At the LAK on r2SCAN geometries level, an In atom (bonded to 5 O; 3.52 Å from the defect) at an O vacancy holding one H (charge -1; as H on metal; the missing O was bonded to 3 In; nearest metals In at 1.8 Å, In at 2.0 Å, In at 3.0 Å, In at 3.5 Å and Zn at 3.5 Å) in non-crystalline In-Zn oxide of metal composition In:Zn = 2:1 (remark: such values missed their lab check, which had only other elements; a learned potential made the glass; it may ionize in a larger cell; metals trap two of the electrons, and in HSE06 such forms are almost never as stable as charge +1; includes a lasting rearrangement of the glass) shows a quadrupole coupling C_Q of ¹¹⁵In of -182 MHz.